Computed values

gas-phase dissociation SnCl3(hfac) → SnCl2(hfac) + Cl, hfac: hexafluoroacetylacetonato by B2GP-PLYP-D3(BJ)//ωB97X-D3(BJ) (remark: not checked against measurements) -> BDE at 0 K 3.36 eV
Al(N(CH$_3$)$_2$)2(Me-amd)* → Al(N(CH$_3$)$_2$)2* + Me-amd* on the Al/Ru-terminated RuAl(110) surface, Me-amd: N,N'-dimethylacetamidinate by rev-vdW-DF2 (remark: this method puts whole depositions too far uphill) -> ΔE$_{rxn}$ (species adsorbed separately) -0.19 eV
reaction HI* → H* + I* on Ru(0001) precovered with 3.1 Me-amd per nm², 1.59 nm² cell, Me-amd: N,N'-dimethylacetamidinate by optB88-vdW//rev-vdW-DF2 (remark: the same calculation in rev-vdW-DF2 missed its lab check on clean surfaces' barriers; any barrier to entering the layer is left out; the saddle is mainly another motion than the bond's breaking) -> apparent activation barrier, referenced to the gas-phase reactant 0.05 eV
hydroxylated monoclinic ZrO2(-111), with 4.5 bridging OH per nm², Al atom (bonded to 3 Cl, and to 2 O of the surface) of intact adsorbed AlCl3, coverage 0.75 per nm² by HSE06 ΔSCF on r2SCAN+rVV10 geometries (remark: not checked against measurements; a bond of the surface opens) -> E$_B$(Al 2p3/2) − E$_B$(Al 2p3/2 of Al bonded to 3 Cl in gas-phase AlCl$_3$) -3.37 eV
polar HfO$_2$ (Pca2_1, No. 29) with 12.5% overall cation-site La occupancy built up by successively filling adjacent cation layers parallel to the bc plane and 3.12% of the O positions left empty to compensate, σ = 0, Hf$_{28}$La$_4$O$_{62}$ supercell by HSE06 on r2SCAN+rVV10 geometries (remark: not checked against measurements) -> calculated electronic band gap (counting any defect levels) 5.34 eV
bare monoclinic-phase HfO$_2$ (001) substrate, C atom (in C5HF6O2; bonded to O and 2 C) of reacted hexafluoroacetylacetone (enol) (split into C5HF6O2 (on Hf and O) and H (on O)), θ = 0.95 nm⁻² by r2SCAN ΔSCF on r2SCAN+rVV10 geometries (remark: not checked against measurements; the surface is metastable, as it has a lower form; other products may be lower) -> change in carbon 1s binding energy from that of carbon bonded to O and 2 C in gaseous hexafluoroacetylacetone at heavy-atom distances of 1.31, 1.36 and 1.52 Å -2.62 eV, initial-state part of the C 1s shift (relative to C bonded to O and 2 C in gaseous Hhfac, 1.31, 1.36 and 1.52 Å from its heavy neighbours) -1.43 eV, final-state (screening) part of the C 1s shift (relative to C bonded to O and 2 C in gaseous Hhfac, 1.31, 1.36 and 1.52 Å from its heavy neighbours) -1.19 eV
ZnMgSe$_2$ (P-4m2), $\mathrm{Nb_{Zn}}$ defect, ordered alloy by r2SCAN+rVV10 (remark: the spin is unsure) -> m$_{loc}$(Nb), q = 0, PAW-sphere projection 1.97 μ_B
atomic N adsorbed on Sc/Si-terminated ScSi(010) (axes c < a < b) by rev-vdW-DF2 (remark: this method missed its lab check; a site beneath the surface is lower) -> formation energy ΔE$_f$ with respect to gaseous NH$_3$ and H$_2$ -0.11 eV
Si dangling bond (backed by three C) with As in place of the Si near the interface of nitrided SiO2 on the polar faces of 4H-SiC, Si-face 4H-SiC(0001)/nitrided SiO$_2$ interface 1, 0.7 Å on the 4H-SiC side by TASK (remark: one site in one model; shallow levels aren't counted) -> energetically favored charge state across the whole 4H-SiC bandgap 0.00 e
In-Ga-Zn oxide (amorphous, 1:4:1 metal atomic ratio), Ga atom (bonded to 5 O at 1.86 to 2.03 Å), no defects, quench #4 by r2SCAN with semicore states (remark: such values missed their lab check; a learned potential made the glass) -> ⁷¹Ga quadrupole coupling C_Q (eQV_zz/h) -12.5 MHz
(111) face of bare palladium, ordered monolayer of the amine C10H6F17N (R-NH2 → RNH2*, R = 1H,1H,2H,2H-perfluorodecyl) by BEEF-vdW on rev-vdW-DF2 geometries (remark: this kind of calculation missed its lab check; r2SCAN+rVV10's magnetism here may be an artefact) -> most stable coverage by energy per molecule (among 2.54, 3.05 and 3.81) 2.54 molecules/nm²
wurtzite AlN with Ga on 4.17% of the cation sites and Gd on 4.17% of the cation sites, stress-free, one quasi-random Al44Ga2Gd2N48 cell by r2SCAN+rVV10 -> V per cation 21.40 Å³, unit-cell c/a ratio 1.599, average internal cell parameter u, in units of c 0.3821
In-Ga-Zn oxide (amorphous, 1:3:6 metal atomic ratio), O atom (bonded to 2 In and 2 Zn; 2.59 Å from the defect) at an O vacancy holding one H (charge -1; as H on metal; the missing O was bonded to 1 Ga and 3 Zn; nearest metals Ga at 1.8 Å, Zn at 2.0 Å, Zn at 2.0 Å, Zn at 2.6 Å and In at 3.3 Å) by LAK on r2SCAN geometries (remark: such values missed their lab check; a learned potential made the glass; it may ionize in a larger cell; metals trap two of the electrons, and in HSE06 such forms are almost never as stable as charge +1; the sign means little, as η is near 1) -> nuclear quadrupole coupling constant C_Q of ¹⁷O -1.93 MHz
layered hexagonal (held flat) AlN with Ca on 16.7% of the cation sites and Hf on 16.7% of the cation sites, clamped to the wurtzite phase's (0001) plane at +2% biaxial strain, one quasi-random Al32Ca8Hf8N48 cell by r2SCAN+rVV10 (remark: not checked against measurements) -> a lattice parameter 3.364 Å, c-axis lattice parameter 4.539 Å
gas-phase dissociative ionization e⁻ + TaO(OH)(OtBu)2 → TaO(OH)(OtBu) + OtBu⁺ (rearranged) + 2 e⁻ by B2GP-PLYP-D3(BJ)//ωB97X-D3(BJ) (remark: not checked against measurements) -> thermochemical threshold at 0 K 11.15 eV
MgO (Fm-3m), B on Mg's site next to Ti on Mg's site, charge 0, spin 3/2, about C1 symmetry, nucleus: O with 1 B at 1.54 Å and 5 Mg at 2.08 to 2.37 Å, 3.49 Å from the atom with the most spin by r2SCAN on HSE06 geometries (remark: a state with opposed spins is lower; the ground state is unsure) -> nuclear quadrupole coupling constant of ¹⁷O -4.25 MHz, site spin magnetisation (Voronoi-cell integration) 0.044 electrons